DFT results

[PBEsol+D3(BJ)] Al2TeSe, sheet: lowest zone-centre optic mode frequency (negative when imaginary) = 49.81 cm-1